Simulation summary

crystal; case; functional; ¹⁷O principal hyperfine coupling constant (smallest in magnitude) [MHz]; intermediate-magnitude principal value of the ¹⁷O hyperfine tensor [MHz]; ¹⁷O A-tensor eigenvalue of largest magnitude [MHz]; core spin-polarisation contribution to A_iso(¹⁷O) [MHz]
baddeleyite (ZrO2); Sc_Zr-F_O associate, charge +1, spin 1/2, on the O site with 3 Zr at a mean 2.09 Å, about C1 symmetry, nucleus: O with 3 Zr at 2.06 to 2.15 Å, 2.72 Å from the atom with the most spin; HSE06; 1.75; 2.12; -18.0; 5.54